Simulation summary

[MACE-MPA-0 (machine-learned potential)] tetragonal lead niobium ruthenium oxide Pb₂NbRuO₆ (P4/mmm, no. 123), -2.25% biaxial strain parallel to (001): E(ε) − E(0) = 11.88 meV/atom, mean in-plane stress σ∥ (positive = tensile) = -6.542 GPa
[PBEsol] orthorhombic cobalt nickel silicide Co₂Ni₃Si₁₀ (Immm, no. 71), uniaxial [100] strain of -1.5%: E(ε) − E(0) = 1.893 meV/atom, σ_uniaxial (tensile > 0) = -3.171 GPa
[PET-OMat-S (machine-learned potential)] orthorhombic PdAuBi₈ intermetallic (C222, no. 21), -1% biaxial strain parallel to (100): E(ε) − E(0) = 1.274 meV/atom, mean in-plane stress σ∥ (positive = tensile) = -0.710 GPa
[rev-vdW-DF2] trigonal Mo₃WSe₂Te₆ (P3m1, no. 156), uniaxial [11̄00] strain of +3%: E(ε) − E(0) = 8.116 meV/atom, σ_uniaxial (tensile > 0) = 3.589 GPa
[SevenNet-0 (machine-learned potential)] monoclinic GeSi₃O₈ (C2/m, no. 12), -2.4% (001) biaxial strain, out-of-plane dimension fixed: E(ε) − E(0) = 21.38 meV/atom, mean in-plane stress σ∥ (positive = tensile) = -17.19 GPa
[PBE] SnGeSiN4 (Pm), -1% biaxial strain in the (001) plane: E(ε) − E(0) = 2.496 meV/atom, mean in-plane stress σ∥ (positive = tensile) = -2.886 GPa
[PBEsol] berlinite (aluminium orthophosphate), uniaxial [112̄0] strain of +3%: E(ε) − E(0) = 1.516 meV/atom, σ_uniaxial (tensile > 0) = 1.611 GPa
[LDA] monoclinic tin silicide SnSi₅ (C2/m, no. 12), +3% (100) biaxial strain, out-of-plane dimension fixed (remark: doubtful): E(ε) − E(0) = 23.40 meV/atom
[Tersoff (force field)] 8H-SiC (P63mc), +2% biaxial strain in the (0001) plane: E(ε) − E(0) = 14.69 meV/atom, mean in-plane stress σ∥ (positive = tensile) = 10.95 GPa
[PBE] Ba2SrTi3O9 (P3m1), +1.5% biaxial strain in the (001) plane (remark: doubtful: the cells may differ in a second way, such as a distortion that only some of them made, so their differences needn't come from the stated change): E(ε) − E(0) = 3.840 meV/atom, mean in-plane stress σ∥ (positive = tensile) = 3.492 GPa
[PET-MAD-S 1.6 (machine-learned potential)] CaY (Pm-3m), -3% uniaxial strain along [110], other dimensions held: E(ε) − E(0) = 4.862 meV/atom, σ_uniaxial (tensile > 0) = -1.386 GPa
[SevenNet-0 (machine-learned potential)] Hf3Co4Ni2Si6 (F222), +1% biaxial strain in the (001) plane, other dimensions held: E(ε) − E(0) = 3.283 meV/atom, mean in-plane stress σ∥ (positive = tensile) = 3.815 GPa
[GFN1-xTB (tight binding)] tetragonal Ge₂Si (I4̄m2, no. 119), +1% biaxial strain parallel to (110): E(ε) − E(0) = 1.621 meV/atom, mean in-plane stress σ∥ (positive = tensile) = 1.077 GPa
[PET-OMat-S (machine-learned potential)] orthorhombic Al₄P₂AsSb (Pmm2, no. 25), -2% biaxial strain parallel to (010): E(ε) − E(0) = 8.325 meV/atom, mean in-plane stress σ∥ (positive = tensile) = -2.866 GPa
[PET-MAD-S 1.6 (machine-learned potential)] Sb₂SeTe₂, 2D slab, under an in-plane biaxial strain of +1.6%: E(ε) − E(0) = 3.655 meV/atom, average in-plane stress σ2D (+ tensile, − compressive) = 1.145 N/m
[MACE-MPA-0 (machine-learned potential)] hexagonal ErPt₅ intermetallic (P6/mmm, no. 191), uniaxial [112̄0] strain of -2.4%: E(ε) − E(0) = 6.721 meV/atom, σ_uniaxial (tensile > 0) = -5.070 GPa
[EAM (force field)] D022 TaAl3 (I4/mmm), +2% uniaxial strain along [110], other dimensions held: E(ε) − E(0) = 4.233 meV/atom, σ_uniaxial (tensile > 0) = 3.823 GPa
[PET-OMat-S (machine-learned potential)] trigonal lithium calcium orthosilicate (P3₁21, no. 152), uniaxial [0001] strain of +1.2%: E(ε) − E(0) = 0.841 meV/atom, σ_uniaxial (tensile > 0) = 2.054 GPa
[PBE] 2H delafossite silver indium oxide, -3% biaxial strain parallel to (0001): E(ε) − E(0) = 17.25 meV/atom, mean in-plane stress σ∥ (positive = tensile) = -6.068 GPa
[GFN1-xTB (tight binding)] ZrTi6N7 (C2/m), +0.8% biaxial strain in the (001) plane: E(ε) − E(0) = 1.997 meV/atom, mean in-plane stress σ∥ (positive = tensile) = 3.311 GPa
[SCAN] monoclinic aluminum scandium indium nitride Al₂ScInN₄ (P2/m, no. 10), uniaxial [001] strain of +2.4%, laterally clamped: E(ε) − E(0) = 8.197 meV/atom, σ_uniaxial (tensile > 0) = 11.28 GPa
[PET-MAD-S 1.6 (machine-learned potential)] orthorhombic MoGeSi (Cmmm, no. 65), uniaxial [001] strain of -2.4%: E(ε) − E(0) = 10.55 meV/atom, σ_uniaxial (tensile > 0) = -9.922 GPa
[PBE+D3(BJ)] rhombohedral indium(II) selenide (R3m, no. 160), +0.75% biaxial strain parallel to (0001): E(ε) − E(0) = 0.551 meV/atom, mean in-plane stress σ∥ (positive = tensile) = 0.557 GPa
[PBE] GaIn3O6 (Cm), +2.4% biaxial strain in the (001) plane: E(ε) − E(0) = 5.554 meV/atom, mean in-plane stress σ∥ (positive = tensile) = 2.940 GPa
[PBEsol] rhombohedral HfSiC₂ (R3m, no. 160), +1% biaxial strain parallel to (0001): E(ε) − E(0) = 2.632 meV/atom, mean in-plane stress σ∥ (positive = tensile) = 3.252 GPa
[r2SCAN] monoclinic silver plumbite (C2/c, no. 15), -4.5% (001) biaxial strain, out-of-plane dimension fixed: E(ε) − E(0) = 28.96 meV/atom, mean in-plane stress σ∥ (positive = tensile) = -6.187 GPa
[PBE] tetragonal barium tin titanium oxide Ba₂SnTiO₆ (P4/mmm, no. 123), uniaxial [100] strain of +2%: E(ε) − E(0) = 3.308 meV/atom, σ_uniaxial (tensile > 0) = 3.889 GPa
[PBEsol] spinel Rh₂MgO₄, +1% biaxial strain parallel to (111): E(ε) − E(0) = 1.598 meV/atom, mean in-plane stress σ∥ (positive = tensile) = 2.534 GPa
[SevenNet-l3i5+D3(BJ) (machine-learned potential)] alpha-quartz SiO2 (P3221), -2.4% uniaxial strain along [0001]: E(ε) − E(0) = 2.327 meV/atom, σ_uniaxial (tensile > 0) = -2.462 GPa
[CHGNet 0.3.0 (machine-learned potential)] orthorhombic RuCoCuAl₃ intermetallic (Amm2, no. 38), uniaxial [100] strain of -2.4%: E(ε) − E(0) = 2.100 meV/atom, σ_uniaxial (tensile > 0) = -2.179 GPa
[r2SCAN] rhombohedral sodium metaniobate (R3m, no. 160), +0.8% biaxial strain parallel to (0001): E(ε) − E(0) = 1.242 meV/atom, mean in-plane stress σ∥ (positive = tensile) = 2.197 GPa
[PBEsol] tetragonal barium dioxide, uniaxial [110] strain of +1.5%: E(ε) − E(0) = 1.374 meV/atom, σ_uniaxial (tensile > 0) = 1.921 GPa